Calculated properties

Compound; Symmetry; System; Theory; Remark; Result
(100)-oriented K₂SnBi surface; #57; K termination above Bi; r2SCAN+rVV10; -; work function 1.51 eV
α-gallium mononitride; -; C at the N position paired with Li at the Ga position (C_N–Li_Ga); DFT-r2SCAN; C_N–Li_Ga can rearrange into a lower defect; "binding energy (positive if they attract) (C_N(+1) + Li_Ga(0) → C_N–Li_Ga(+1)) 2.17 eV; binding energy (positive if they attract) (C_N(-1) + Li_Ga(-1) → C_N–Li_Ga(-2)) 0.29 eV"
AsP; #166; -; DFT-HSE06; -; theoretical layer band gap 2.54 eV
beta-gallium sesquioxide; -; Al at the Ga position paired with N at the O position (Al_Ga–N_O); DFT-HSE06; -; "net spin moment (charge +1) 0 μB; net spin moment (charge 0) 1 μB; net spin moment (charge -1) 0 μB"
zirconium(IV) pyrophosphate (ZrP₂O₇); #58; Al at the Zr position (Al_Zr); r2SCAN with HSE06 band edges; "further charges may be stable; The perfect crystal gains by a distortion that a defect or a carrier set off in another calculation, so it is probably unstable at 0 K, and these numbers are for the undistorted form"; "zero phonon line (electron capture at charge 0) 4.12 eV; relaxation energy (electron capture at charge 0) 1.70 eV; mean phonon energy (electron capture at charge 0) 87 meV; classical barrier to nonradiative capture (electron capture at charge 0) 0.86 eV; emission peak if radiative (electron capture at charge 0) 2.42 eV; emission width at 300 K (electron capture at charge 0) 0.94 eV"
(010)-oriented ScPtZn₂ surface; #59; Zn termination above Zn; DFT-r2SCAN; -; work function 4.24 eV
(101̄0)-oriented SbB₂O₄F surface; #145; O termination above SbF, from the bulk band edges; DFT-HSE06; -; electron affinity 2.33 eV
(110)-oriented Tl₄SrMn₃F₁₂ surface; #229; 2 F termination above Tl₂Mn₂F₂ and, on the other side, 2 F termination above Tl₂SrMnF₂; r2SCAN+U; -; "mean surface energy 0.52 J/m²; mean tensile surface stress averaged over directions 0.3 N/m"
BaP₄Te₂; #62; C at the P position (C_P), site 8d at 0.07 0.01 0.46; r2SCAN+rVV10 with HSE06 band edges; -; emission width at 300 K (electron capture at charge 0) 0.32 eV
V2O3(SeO3)2; P21/c; F on O's site, site 4e at 0.06 0.54 0.84; r2SCAN+rVV10 with HSE06 band edges; further charges may be stable; "transition level above valence band (+1/0) 2.60 eV; transition level below conduction band (+1/0) 0.70 eV"
Na₅Hf₂F₁₃; #12; Pr at the Na position (Pr_Na), site 2a at 0 0 0, in the growth that favours it most; r2SCAN with HSE06 band edges; -; formation energy with Fermi level in mid gap -2.65 eV
(100)-oriented Ba₃Bi₂O₆ surface; #139; Ba₃Bi₂O₆ termination above Ba₃Bi₂O₆, from the bulk band edges; DFT-r2SCAN; -; ionization energy 1.96 eV